HISS predicts that the (010) surface of SrMg2CrN4 [Pmn21] (11.2 Å film) has an IP of 4.99 eV.

r²SCAN predicts that Sc2In3AlN6 [P31m] has a lowest photon energy hν with α ≥ 10 μm⁻¹ of 3.457 eV, a R at 589 nm of 21.13 %, an index of refraction n for 589 nm light of 2.673, an index of refraction n for 193 nm light of 2.186 and an extinction coefficient at 193 nm of 1.832.